## BaP3Pt2 (space group P2_1/c), Ir_Pt center (site 1 of 3), 1 in 8
BEEF-vdW results
remark: doubtful: it includes the strain energy of another functional's geometry
substitution energy E_sub: 0.7 eV

## AuBr4Cs5(001) slab (space group I4/mmm), 18.0 Å film
HSE06 hybrid DFT results
calculated Eg (direct): 3.298 eV

## Ca2Ge3Ir4Zn (space group C222), Sb_Ge center (5-fold site), 1 in 9
BEEF-vdW results
remark: doubtful: it includes the strain energy of another functional's geometry
substitution energy E_sub: 0.7 eV

## PdSe2 (space group Pa-3), Sn substituting for Pd, 1 in 8
mBEEF results
remark: doubtful: it includes the strain energy of another functional's geometry
substitution energy E_sub: 0.8 eV

## CaAgSeCl (space group R-3m), Mg substituting for Ag, 1 in 8
HSE06+D3(BJ) results
calculated largest gap near EF: 2.353 eV
calculated HOMO-LUMO gap: 0.000 eV

## CoMnRuSi (space group F-43m)
TM results
density of states N(E) averaged over approximately EF ± 0.2 eV: 0.471 states/eV per atom
average vF: 1.679 10⁵ m/s
degree of spin polarisation around EF: 98.19 %
maximum site-projected spin moment: 2.885 μB

## AlGa2Zr (space group I-4m2), neutral Zr_Al center, 36-atom cell
HSE06 hybrid DFT results
density of states N(E) averaged over approximately EF ± 0.4 eV: 0.267 states/eV per atom

## O8P2W (space group P-3m1), sheet, 2 layers
TASK results
electron affinity: 8.1 eV